Cu2SnS3 (P1): theory against experiment

Density: experiment: 4.75 g/cm³ (mohite, calculated from cell, X-ray) | calculated: r2SCAN+rVV10 4.79 g/cm³